First-principles data

gas-phase reaction Ti(N(CH3)2)4 + cyclo[NHSiH2NHSiH2] → Ti(NHSiH2NHSiH2N(CH3)2)(N(CH3)2)3, second reactant: a molecular model of a silazane ring of two Si; surface modeled: silicon nitride / ωB97X-D3(BJ) / Hirshfeld charge on the Ti in the product: 0.52 e / Hirshfeld charge on the Si at the reaction site in the product: 0.39 e